First-principles data

Calculations on Sn5SeTe4 (space group R-3m) with MACE-MPA-0 (machine-learned potential) yield a V/N of 31.6 A^3/atom.
Calculations on MoS3 (molybdenum trisulphide) (space group Pm-3m, no. 221) with PBE yield a heat of formation of -0.01 eV/atom. In the lab, MoS3 (phase not stated) shows a formation enthalpy of -0.663 eV/atom (298 K).